BaNiO2 (Cmcm), Se_Ni center, 1 in 8
functional: DFT (PBEsol)
calculated largest gap near EF: 0.357 eV
calculated E_LUMO − E_HOMO: 0.357 eV

Rb2LaBiSe4 (P2/m), Zn substituting for Bi, 1 in 4
functional: DFT (PBEsol)
remark: doubtful
calculated largest gap near EF: 1.301 eV

Ti2NbVO8 (Immm)
functional: r2SCAN0
remark: doubtful
calculated largest gap near EF: 3.377 eV

Cs2Te3 (Cmc21), Ba substituting for Cs (8-fold site), 25% Ba
functional: DFT (r2SCAN)
calculated largest gap near EF: 0.477 eV
calculated E_LUMO − E_HOMO: 0.000 eV

Pb3O4 (Pbam)
functional: DD-RSH-CAM
calculated largest gap near EF: 2.607 eV
calculated E_LUMO − E_HOMO: 2.607 eV
measured: Pb3O4 (P42/mbc): band gap 2.1 eV (diffuse reflectance spectroscopy)

Hf2ZrTiS8 (P1), N_S center (site 8 of 8), 1 in 16
functional: r2SCAN+D3(BJ)
calculated largest gap near EF: 0.546 eV
calculated E_LUMO − E_HOMO: 0.000 eV

Ba2InGaO5 (Ima2), Zn_Ga center, 1 in 4
functional: DD-RSH-CAM
remark: doubtful: the cells may be in different spin or electronic states, so their differences needn't come from the stated change
calculated largest gap near EF: 3.692 eV
calculated E_LUMO − E_HOMO: 0.000 eV
total spin moment ms of the cell: 0.500 μB
largest atomic spin magnetic moment: 0.204 μB

Ga3BP4 (Amm2), Ge_B center, 1 in 4
functional: DFT (r2SCAN)
calculated largest gap near EF: 0.627 eV
calculated E_LUMO − E_HOMO: 0.000 eV

ilmenite CdSnO3, Re_Cd center, 1 in 8
functional: hybrid DFT (HSE06)
remark: doubtful: the moment doesn't fit the electron count, so bands are partly filled on this k-mesh
calculated largest gap near EF: 1.486 eV
calculated E_LUMO − E_HOMO: 0.000 eV
total spin moment ms of the cell: 2.75 μB
largest atomic spin magnetic moment: 2.470 μB
measured: undoped CdSnO3 (ilmenite, R-3): band gap 3.07 eV

ZnIn2SnAs4 (I-42m)
functional: GW (G0W0 from r2SCAN)
calculated largest gap near EF: 0.330 eV
calculated E_LUMO − E_HOMO: 0.330 eV

CaLaAgSe3 (Cmcm), neutral Se_Ag center, 36-atom cell
functional: r2SCAN+D3(BJ)-ATM
remark: doubtful: the cell's symmetry or starting geometry may have kept it from a lower structure
calculated largest gap near EF: 1.490 eV
calculated E_LUMO − E_HOMO: 0.129 eV

ordered BaSe1.5S0.5 (P1)
functional: hybrid DFT (HSE06)
calculated largest gap near EF: 1.729 eV
calculated E_LUMO − E_HOMO: 1.729 eV

FeGa3 (P42/mnm)
functional: MVS
calculated largest gap near EF: 0.459 eV
calculated E_LUMO − E_HOMO: 0.459 eV

ordered GaTe0.25S0.75 (Cm), I_S center (site 1 of 3), 1 in 12
functional: HSE06+D3(BJ)
calculated largest gap near EF: 1.530 eV
calculated E_LUMO − E_HOMO: 0.000 eV

Ag2ZnSiO4 (Pc), Pb_Si center, 1 in 4
functional: hybrid DFT (HSE06)
remark: doubtful
calculated largest gap near EF: 1.515 eV

wadsleyite (Mg2SiO4)
functional: AK13
calculated largest gap near EF: 6.494 eV
calculated E_LUMO − E_HOMO: 6.494 eV
measured: Mg2SiO4 (forsterite, Pnma): band gap 8.7 eV (300 K, normal-incidence specular reflectance)

Sr2H3B5O11 (C2), neutral V_H center (2-fold site), 42-atom cell
functional: r2SCAN+D3(BJ)
remark: doubtful
calculated largest gap near EF: 3.819 eV

2H-YCuO2 (P63/mmc)
functional: mTASK
calculated largest gap near EF: 3.763 eV
calculated E_LUMO − E_HOMO: 3.763 eV
measured: YCuO2 (phase not stated): optical gap 3.5 eV

RbICl (P-1)
functional: hybrid DFT (HSE06)
calculated largest gap near EF: 3.001 eV
calculated E_LUMO − E_HOMO: 3.001 eV

YCuS2 (P212121)
functional: DSH
calculated largest gap near EF: 2.525 eV
calculated E_LUMO − E_HOMO: 2.525 eV

GaAl2P3 (P3m1), B_Ga center (site 2 of 2), 1 in 8
functional: hybrid DFT (HSE06)
calculated largest gap near EF: 2.015 eV
calculated E_LUMO − E_HOMO: 2.015 eV

SnBGe10 (P1), middle pair
functional: r2SCAN+rVV10
calculated largest gap near EF: 0.359 eV
calculated E_LUMO − E_HOMO: 0.000 eV

ordered MgSe0.5Te0.5 (R3m), neutral V_Se center, 52-atom cell
functional: WC
calculated largest gap near EF: 1.606 eV
calculated E_LUMO − E_HOMO: 1.606 eV

In3Ga2P4As (I-4m2)
functional: DFT (PBEsol)
calculated largest gap near EF: 0.556 eV
calculated E_LUMO − E_HOMO: 0.556 eV